First-principles data

With vdW-DF2, we obtain for WF₆ on clean NiSi(010) (Pnma setting, b the shortest axis) (molecularly adsorbed at 0.89 per nm²) (remark: partly dissociated, with a bond stretched by over 18%; the thin slab distorts; the surface is metastable, as it has a lower form; at best metastable, as a reacted form is lower in r2SCAN+rVV10) a minimum F-Si distance between adsorbate F and surface Si of 1.81 Å.
With ωB97X-D3(BJ), we obtain for gaseous PtCl2⁻ (doublet, anion of: platinum dichloride) a zero point energy (ZPE) of 0.052 eV.
With B2GP-PLYP-D3(BJ)//ωB97X-D3(BJ), we obtain for the gas-phase ion-pair formation e⁻ + SiHF → SiH⁺ + F⁻ + e⁻ (remark: not checked against measurements) a minimum energy thermochemically required for the reaction at 0 K of 10.61 eV.
With optB88-vdW//rev-vdW-DF2, we obtain for the elementary reaction Al(C₂H₅)₃* → Al(C₂H₅)₂* + C₂H₅* on the Al-terminated (001) surface of θ-phase CuAl₂ with chlorine preadsorbed at 8.2 atoms/nm² (supercell area of 1.46 nm²) (remark: the same calculation in rev-vdW-DF2 missed its lab check on clean surfaces' barriers; the surface itself rearranges; any barrier to entering the layer is left out) an E_a,app (from the gas-phase reactant) of -0.45 eV.
With DFT (r2SCAN), we obtain for an O atom (bonded to 2 In and 2 Ga; 3.97 Å from the defect) at interstitial H (charge -1; as H on metal; nearest metals In at 1.9 Å, In at 2.2 Å, In at 2.6 Å, In at 3.2 Å and In at 3.3 Å) in non-crystalline In–Ga–Zn oxide with [In]:[Ga]:[Zn] = 10:1:1 (remark: such values missed their lab check; a learned potential made the glass; usually not the lowest form at this charge) a ¹⁷O quadrupole coupling constant (C_Q) of 1.74 MHz and a η_Q of 0.59.
Calculations on a V_O center in C-type Y₂O₃ (μ_tot(q = +2) = 0 μB, μ_tot(q = +1) = 1 μB) with DD-r2SCAN (remark: from an extrapolated curve; such barriers missed their lab check, and real ones can be far lower) yield a classical e⁻ capture barrier (CCD curve crossing, q_initial = +2) of 1.12 eV.
With PBEsol at r2SCAN's lattice, we obtain for the Sr_Hf-Hᵢ associate in monoclinic HfO₂ (P2₁/c) (charge -1, C1 symmetry, local vibrational mode: the highest of 2, mainly a stretch of O-H) a vibrational frequency in the harmonic approximation of 3388 cm-1.
With DFT (r2SCAN), we obtain for a Zn atom (bonded to 4 O; 2.47 Å from the defect) at an O vacancy (charge 0; the missing O was bonded to 2 In, 1 Ga and 1 Zn; nearest metals In at 1.4 Å, Ga at 1.7 Å, Zn at 2.5 Å, In at 2.5 Å and In at 3.7 Å) in amorphous In-Ga-Zn oxide (In:Ga:Zn = 3:1:1) (remark: not checked against measurements; a learned potential made the glass; with the core hole its sign may differ) a Zn 1s binding energy shift without final-state effects, relative to the Zn average in the defect-free film of 0.58 eV and a defect-induced initial-state shift in the Zn 1s binding energy of the same atom of 0.53 eV.
With ωB97M-V//ωB97X-D3(BJ), we obtain for the gas-phase dissociative electron attachment e⁻ + ZnMe2(PMe3) → ZnMe(PMe3)⁻ (as loosely held pieces) + CH3 (remark: not checked against measurements) a minimum energy thermochemically required for the reaction at 0 K of 2.40 eV.
Calculations on the reaction O-H* + SiMe3Cl → O-SiMe3* + HCl (first ligand exchange) on hydroxylated alpha-Al₂O₃ (0001) surface with 15.3 bridging OH groups per square nanometre (1.37 nm² supercell) with ωB97M-V//r2SCAN+rVV10 (remark: not checked against measurements) yield an adsorption energy prior to reaction, negative for binding of -0.55 eV, a reaction energy from separated reactants to separated products of 0.20 eV and a reaction energy from separated reactants to separated products, best site found of 0.03 eV.
Calculations on the gas-phase reaction GaMe2(iPr) → GaMe2 + iPr with a collision-limit estimate on PBE0-D3(BJ) (remark: not checked against measurements) yield a log10 of the upper-bound first-order rate constant (s⁻¹) in the high-pressure limit at 200 °C of -9.8, a log10 of the upper-bound first-order rate constant (s⁻¹) in the high-pressure limit at 300 °C of -4.8 and a log10 of the upper-bound first-order rate constant (s⁻¹) in the high-pressure limit at 400 °C of -1.3.
Calculations on ethanol adsorbed on clean W(110) (surface cell area 1.13 nm²) with rev-vdW-DF2//r2SCAN+rVV10 (remark: this method missed its lab check on desorption) yield an adsorption energy for molecular (undissociated) adsorption, negative if favorable of -0.96 eV.
Calculations on a N_O center in hexagonal GeO₂ (charge +1, spin 1, about C1 symmetry, nucleus: O with 2 Ge at 1.75 Å, 3.05 Å from the atom with the most spin) with hybrid DFT (HSE06) (remark: a lower, rearranged state exists) yield a ¹⁷O isotropic hyperfine coupling constant of -3.91 MHz, a ¹⁷O dipolar hyperfine coupling T (A∥ = a_iso + 2T) of -1.30 MHz, an electric quadrupole interaction constant eQV_zz/h of O-17 of -7.34 MHz, a quadrupolar asymmetry parameter η_Q of 0.72, a Voronoi spin population of the atom of 0.014 electrons and a s-orbital spin population in the atom's PAW sphere of 0.001 electrons.
Calculations on Mo(NH2)I2 adsorbed on Mo/N-terminated β-Mo2N(001) with rev-vdW-DF2 (remark: the program warned about an electronic state) yield a Bader net charge Q_ads of -0.61 e, an adsorption-induced work function change at a coverage of one adsorbate per 1.08 nm² of 0.00 eV and a largest harmonic frequency of the adsorbed species of 3421 cm-1.
With r2SCAN+rVV10, we obtain for the reaction [C2H3O2]* + CoCp2 → C5H5* + [C2H3O2]Co(C5H5) (CoCp2 = bis(cyclopentadienyl)cobalt) at a full inhibitor layer of acetic acid (bound by AcOH + OH* → C2H3O2* + H2O; 3.4 per nm²), less one molecule per cell, on amorphous SiO₂ with 4.1 OH/nm² (surface cell area 1.45 nm²) (remark: not checked against measurements; one patch of a glass that a learned potential made; the slab has a lower form) a reaction energy from the separated reactants to the separated products of 1.59 eV.
Calculations on a regular Si-Si bond with added 2 F near the interface of SiO2 on Si(001) (model 3) (1.6 Å into the Si from interface 1) with hybrid DFT (HSE06) (remark: one site in one model) yield a total spin magnetic moment (q = 0) of 0.00 μB.
Calculations on vanadium on W's site in free-standing monolayer WSSe (Janus 2H) with hybrid DFT (HSE06) (remark: such values missed their lab check) yield a transition level ε(−1/0) measured from the VBM of 0.74 eV, a transition level ε(−1/0) measured down from the CBM of 1.50 eV and a (0/-1) transition level referenced to vacuum of -5.07 eV.
Calculations on tricarbonyl(trimethylenemethane)ruthenium adsorbed on a full inhibitor layer of N,N-dimethylaniline (bound by PhNMe2 → C8H10N* + ½ H2; 2.2 per nm²), less one molecule per cell, on clean TiN(100) (surface cell area 1.78 nm²) with transition-state theory on r2SCAN+rVV10 (remark: not checked against measurements; its electronic state is in doubt; with estimated vibrations) yield an Arrhenius parameter E_a of molecular desorption at 250 °C of 1.06 eV, a log10 of the pre-exponential for desorption of the adsorbed molecule without reaction, in s⁻¹, at 250 °C of 19.3, a log10(k_des/s⁻¹) for molecular desorption at 150 °C of 6.7, a log10(k_des/s⁻¹) for molecular desorption at 250 °C of 9.1 and a log10(k_des/s⁻¹) for molecular desorption at 350 °C of 10.7.
With scalar-relativistic MP2, we obtain for the isolated neutral Y–Xe diatomic system (lowest state found, referenced to the free atoms) (remark: not checked against measurements) an interatomic potential energy U(r) at r = 0.4 Å of 5661.2 eV, an interatomic potential energy U(r) at r = 0.45 Å of 4055.8 eV, an interatomic potential energy U(r) at r = 0.5 Å of 3018.8 eV, an interatomic potential energy U(r) at r = 0.6 Å of 1756.4 eV, an interatomic potential energy U(r) at r = 0.7 Å of 1038.6 eV and an interatomic potential energy U(r) at r = 0.8 Å of 631.9 eV.
With ωB97M-V//ωB97X-D3(BJ), we obtain for the gas-phase DI channel e⁻ + SiH₂F → 2e⁻ + SiH₂⁺ + F (remark: not checked against measurements) a minimum energy thermochemically required for the reaction at 0 K of 14.30 eV.
With ωB97X-D3(BJ), we obtain for gaseous SiEt(NMe2)3⁺ (doublet, cation of: tris(dimethylamino)(ethyl)silane) a lowest Hirshfeld spin population of any NMe2 ligand of 0.00 and a maximum Hirshfeld spin population (α − β) of one N(CH₃)₂ fragment of 0.55.
With rev-vdW-DF2//r2SCAN+rVV10, we obtain for the reaction [C5H14NSi]* + Ti(NMe2)4 → NMe2* + [C5H14NSi]Ti(NMe2)3* (Ti(NMe2)4 = tetrakis(dimethylamido)titanium) at a full inhibitor layer of (dimethylamino)trimethylsilane (bound by SiMe3(NMe2) → SiC5H14N* + ½ H2; 1.9 per nm²) on clean Ru(0001) (surface cell area 1.57 nm²) (remark: not checked against measurements) an adsorbed-product state energy with respect to the isolated reactants of 0.30 eV.
Calculations on the gas-phase ion-pair formation e⁻ + AlF(OH) → AlF⁺ + OH⁻ + e⁻ with ωB97M-V//ωB97X-D3(BJ) (remark: not checked against measurements) yield a minimum energy thermochemically required for the reaction at 0 K of 11.14 eV.
Calculations on an S atom (in SH; bonded to H, and to Si of the surface; donating an H bond to N) of reacted H2S (split into SH (on Si) and H (on N)) on beta-Si₃N₄ (0001) (clean surface) (coverage = 0.67/nm2) with HSE06 ΔSCF on r2SCAN+rVV10 geometries (remark: its lab check passed, but had no case like this; the surface is metastable, as it has a lower form; other products may be lower) yield a S 2p3/2 binding energy (referenced to the vacuum level of the adsorbate-free surface, calibrated to one measured line) of 167.35 eV.